Simulation summary

At the PBEsol+U, on the crystal relaxed again in that, with a U of 6.2 eV on Ni level, ilmenite NiTiO3 (space group R-3) (remark: the highest polar mode's) shows a zone-center transverse-optic mode frequency ωTO of 677 cm^-1.

At the r²SCAN+D3 level, elpasolite cesium sodium iron chloride (remark: the highest polar mode's) shows a zone-center transverse-optic mode frequency ωTO of 252 cm^-1.

According to B3LYP, zinc-blende cuprous chloride (space group F-43m, #216) has a zone-center transverse-optic mode frequency ωTO of 124 cm^-1. In experiments on it, the zone-centre TO phonon is 20.2 meV, or 163 cm⁻¹ (zincblende, 4 K).

According to optB88-vdW, perovskite KMgF3 (space group Pm-3m) (remark: the highest polar mode's) has a zone-center transverse-optic mode frequency ωTO of 465 cm^-1.

According to PET-OMat, harmonic, on a structure that the potential relaxed and DFT didn't, rock-salt PbSe (space group Fm-3m) has a zone-center transverse-optic mode frequency ωTO of 26.9 cm^-1. In experiments on PbSe (Fm-3m), the zone-centre TO phonon is 44 cm⁻¹ (300 K).

At the B3LYP level, FeSb2O4 (space group P42/mbc, #135) (remark: the highest polar mode's) shows a zone-center transverse-optic mode frequency ωTO of 685 cm^-1.

According to BLYP, sodium nitrite (NaNO2) (space group Imm2, #44) (remark: the highest polar mode's) has a zone-center transverse-optic mode frequency ωTO of 1282 cm^-1.

According to r²SCANh, chalcopyrite CuGaS2 (space group I-42d) (remark: the highest polar mode's) has a zone-center transverse-optic mode frequency ωTO of 368 cm^-1.

At the PBEsol level, CsCl-type thallous bromide (space group Pm-3m, #221) shows a zone-center transverse-optic mode frequency ωTO of 38.3 cm^-1. In experiments on it, the zone-centre TO phonon is 43 cm⁻¹ (infrared reflectivity oscillator fit).

At the optB88-vdW level, KI (space group Fm-3m) shows a zone-center transverse-optic mode frequency ωTO of 108 cm^-1. Measurements on it find a zone-centre TO phonon of 101 cm⁻¹ (rock-salt, single crystal, from assignment of second-order Raman spectra).

According to r²SCAN+D3, scheelite SrWO4 (space group I41/a) (remark: the highest polar mode's) has a zone-center transverse-optic mode frequency ωTO of 811 cm^-1.

At the optB86b-vdW level, NaCl-type barium selenide shows a zone-center transverse-optic mode frequency ωTO of 109 cm^-1. As measured, it has a zone-centre TO phonon of 100 cm⁻¹.

According to AM05, europium difluoride (EuF2) (space group Fm-3m, #225) has a zone-center transverse-optic mode frequency ωTO of 161 cm^-1. In the lab, it shows a zone-centre TO phonon of 194 cm⁻¹ (fluorite, infrared-active F1u mode).

According to AM05, rock-salt NaCl (space group Fm-3m) has a zone-center transverse-optic mode frequency ωTO of 151 cm^-1. Measurements on it find a zone-centre TO phonon of 164 cm⁻¹ (cubic).

According to PBEsol, rock-salt TmTe (space group Fm-3m) (4f electrons in the valence) has a zone-center transverse-optic mode frequency ωTO of 133 cm^-1. Measurements on it find a zone-centre TO phonon of 115 cm⁻¹ (IR reflectivity).

According to HSE06+D3, nickel(II) tungstate (NiWO4) (space group P2/c, #13) (remark: D3 may have made this false; the highest polar mode's) has a zone-center transverse-optic mode frequency ωTO of 893 cm^-1.

At the OFR2 level, zinc-blende aluminum arsenide shows a zone-center transverse-optic mode frequency ωTO of 356 cm^-1. As measured, it has a zone-centre TO phonon of 362 cm⁻¹ (300 K).

According to RPBE, cubic boron nitride has a zone-center transverse-optic mode frequency ωTO of 1012 cm^-1. In experiments on it, the zone-centre TO phonon is 1054.7 cm⁻¹ (cubic, zero-pressure intercept of linear pressure fit, Raman spectroscopy).

At the rVV10 level, rock-salt ytterbium monotelluride shows a zone-center transverse-optic mode frequency ωTO of 113 cm^-1. Experiment gives it a zone-centre TO phonon of 98 cm⁻¹ (IR).

At the HSE06+D3 level, rock-salt strontium sulphide (space group Fm-3m, #225) shows a zone-center transverse-optic mode frequency ωTO of 199 cm^-1. When it is measured, the zone-centre TO phonon is 194 cm⁻¹ (NaCl type).

At the PBE level, wulfenite (lead(II) molybdate) (remark: the highest polar mode's) shows a zone-center transverse-optic mode frequency ωTO of 744 cm^-1.

At the revPBE+D3 level, cubic indium(III) phosphide (space group F-43m, #216) shows a zone-center transverse-optic mode frequency ωTO of 302 cm^-1. In experiments on it, the zone-centre TO phonon is 303.7 cm⁻¹ (bulk reference value).

According to AM05, rock-salt magnesium sulphide (space group Fm-3m, #225) has a zone-center transverse-optic mode frequency ωTO of 238 cm^-1. In the lab, it shows a zone-centre TO phonon of 251 cm⁻¹ (NaCl type).

At the rVV10 level, cubic calcium fluoride shows a zone-center transverse-optic mode frequency ωTO of 257 cm^-1. In experiments on it, the zone-centre TO phonon is 266 cm⁻¹ (fluorite, F1u mode, infrared).